Simulation summary

bare Co(0001) surface, C atom (in C11H10Co2O5; bonded to O and Co, and to Co of the surface) of the adsorbed product of the step CCTBA → CO* + C11H10Co2O5* (CCTBA dissociates at its Co-C bond), 1.19 nm⁻² coverage
functional: r²SCAN+rVV10
remark: the product may have lower forms
bond distance R(C–O): 1.18 angstrom
bond distance R(C–Co): 1.97 angstrom
C–Co bond length to the surface: 1.86 angstrom
vertical offset Δz from the highest non-H atom of the pre-adsorption surface: 1.8 angstrom

HfO2 (space group Pca21), Al on Hf's site next to Y on Hf's site, charge -1, spin 1/2, about C1 symmetry, nucleus: O with 1 Al at 1.99 Å, 2 Hf at 2.06 to 2.19 Å and 1 O at 2.28 Å, 2.28 Å from the atom with the most spin
functional: HSE06 hybrid DFT
remark: this charge is never the stable one; the electron may be partly the host's own
p contribution to the site's PAW-sphere spin magnetisation: 0.224 electrons

α-cristobalite SiO2(101) with 4.9 single silanols per nm², reaction O-Zr(C5H5)(OH)2* + H2O → O-Zr(OH)3* + CpH (co-reactant's ligand exchange; following O-H* + ZrCp(NMe2)3 → O-Zr(C5H5)(NMe2)2* + HNMe2 and then O-Zr(C5H5)(NMe2)2* + H2O → O-Zr(C5H5)(NMe2)(OH)* + HNMe2 and then O-Zr(C5H5)(NMe2)(OH)* + H2O → O-Zr(C5H5)(OH)2* + HNMe2; the grafted Zr is bonded to one O of the surface), 1.63 nm² cell
functional: r²SCAN+rVV10
final-state Zr–O bond length (new bond): 1.96 angstrom

a 6-atom W cluster on bare monoclinic WO3(001), lowest form found, unreacted with the surface
functional: rev-vdW-DF2
remark: the same calculation in r2SCAN+rVV10 missed its lab check; includes a change of depth between the clusters; rests on an intact structure that is metastable against reacting with the surface
ΔE of fission into supported clusters of size 4 and 2: 0.72 eV

amorphous In-Ga oxide (In:Ga = 3:1), In atom (bonded to 5 O; to 6 O without the defect; 2.16 Å from the defect) at an O vacancy (charge 0; the missing O was bonded to 4 In; nearest metals In at 1.5 Å, In at 2.2 Å, In at 2.2 Å, In at 2.5 Å and In at 3.7 Å)
functional: HSE06 on r²SCAN geometries
remark: such values missed their lab check, which had only other elements; a learned potential made the glass; the sign means little, as η is near 1
QCC C_Q for In-115: -82 MHz

amorphous InGaZnO4 bearing 6.9 OH groups per square nanometer, C atom (in C3H10NOSn; bonded to 3 H and N; one of 2 alike) of the adsorbed product of the step O-SnMe(NMe2)2* + H2O → O-SnMe(NMe2)(OH)* + HNMe2 (earlier: SnMe(NMe2)3 binds at O-H and loses NMe2 as HNMe2), 0.86 nm⁻² coverage
functional: r²SCAN on r²SCAN+rVV10 geometries
remark: one small patch, and a learned potential made the glass; the surface is metastable, as it has a lower form; the product may have lower forms
C Bader charge (ground state): 0.34 e
Bader charge of C with the core hole (hole charge included): -0.78 e
adsorbate Bader electron gain in the core-hole state (overstates charge transfer): 0.17
range of initial-state C 1s core-level shifts among like atoms (max − min): 0.22 eV

Ti2AlN (space group P63/mmc), Cr migration by the vacancy mechanism, on Al's site, paired with a vacancy of Al
functional: optB86b-vdW on r²SCAN geometries
remark: the same calculation in r2SCAN missed its lab check
diffusion activation energy at constant vacancy concentration: 0.84 eV

β-phase Ga2O3 (010) facet with a hydroxyl layer of 5.8 terminally bound and 5.8 bridge-bonded OH per nm², C atom (in CHO2; bonded to H and 2 O) of the adsorbed product of the step OH* + HCOOH → O2CH* + H2O, 0.73 nm⁻² coverage
functional: r²SCAN+rVV10
remark: the product may have lower forms
bond distance R(C–H): 1.10 angstrom
C-O bond length (min): 1.25 angstrom
longest C–O bond length: 1.27 angstrom
vertical offset Δz from the highest non-H atom of the pre-adsorption surface: 0.5 angstrom

P/ScSi(010) (Sc-terminated surface), c < a < b setting, P coverage 1.7 nm⁻², lowest-energy site
functional: rev-vdW-DF2
lowest of the three vibrational frequencies of P (host atoms fixed): 140 cm-1
second lowest of the three P normal-mode frequencies in a rigid host: 158 cm-1
wavenumber ν̃ of the highest of three localised phosphorus vibrations in a static lattice: 342 cm-1

Nb-substituted C54-TiSi2(131) (one Ti site, 4.6 Å below the Si/Ti-terminated surface), indices refer to a cell with a < b < c
functional: rev-vdW-DF2
remark: this method missed its lab check on pure metals
energy to replace one titanium atom with niobium using the elemental solids as reservoirs: 0.02 eV

vapor-phase protolysis Si(CH3)3(N(CH3)2) + CH3CH2OH -> Si(CH3)3(OCH2CH3) + HN(CH3)2
functional: PW6B95-D3(BJ)//ωB97X-D3(BJ)
remark: the same calculation in ωB97M-V missed its lab check on activation energies
singlet TS enthalpy relative to isolated reactants (T = 298 K): 75.3 kJ/mol

4H-carborundum, pair made of a gallium-for-silicon substitution and a carbon-on-silicon antisite, 4H polytype, charge -1, Cs symmetry, local vibrational mode: the 3rd highest of 4, in a phonon gap
functional: r2SCAN meta-GGA
fraction of the mode's kinetic energy on one C atom 1.69 Å from the defect C (largest among 3 such atoms): 0.31
fraction of the mode's kinetic energy on one C atom 1.69 Å from the defect C (2nd largest among 3 such atoms): 0.22
fraction of the mode's kinetic energy localized on the defect's C atom: 0.11
proportion of the mode's vibrational kinetic energy localized on one C neighbor 1.69 Å from the C of the defect (3rd highest of 3 such neighbors): 0.06
proportion of the vibrational mode's kinetic energy localised on one carbon atom 1.62 Å from the defect's carbon: 0.03
kinetic energy fraction of the mode localized on a C atom near the defect: 0.02

SiO2 on Si(001) with in-plane εxx = εyy = +1.5% (tensile), Si atom (bonded to 4 Si at 2.36 to 2.63 Å; 2.1 Å from the defect's centre; 3.4 Å into the Si from the interface) at a Si vacancy (charge -1; spin moment 1 μB; 2.1 Å into the Si from the interface) in a stack
functional: HSE06 hybrid DFT
remark: one small model of the interface; atoms move off their sites
ground-state intrinsic atomic orbital charge q_IAO of Si: -0.11 e

surface reaction CH3CH2I_ads → C2H5_ads + I_ads on Ru(0001) with 2.9 × 10¹⁴ cm⁻² of preadsorbed PF3, 1.02 nm² surface supercell
functional: optB88-vdW//rev-vdW-DF2
remark: not checked against measurements
ΔrE for separately adsorbed species: -1.42 eV

ordered Ga0.25Al0.75P (space group P-43m), silicon in an interstitial position, alloy with an ordered atomic arrangement
functional: r²SCAN with HSE06 band edges
remark: a lower state may be missing
zero-phonon line energy E_ZPL for capture of a hole by the defect with charge 0: 1.26 eV
relaxation energy for hole capture in charge state 0: 0.36 eV
average phonon energy for hole capture in charge state 0: 34 meV
classical energy barrier for hole capture by multiphonon emission at charge 0: 0.56 eV
spectral width of the emission at room temperature (h⁺ capture, initial q = 0): 0.34 eV

W adatom on Mo(211)
functional: transition-state theory on PBEsol with r²SCAN+rVV10's prefactor
remark: the same calculation in r2SCAN+rVV10 missed its lab check on barriers; the adatom is metastable, as it's lower once it enters or rearranges the surface
per-path rate constant for hopping in the lowest-barrier direction at 25 °C: 12 s⁻¹
per-path rate constant for hopping in the lowest-barrier direction at 100 °C: 2100 s⁻¹
per-path rate constant for hopping in the lowest-barrier direction at 250 °C: 800000 s⁻¹
per-path rate constant for hopping in the lowest-barrier direction at 400 °C: 2.1e+07 s⁻¹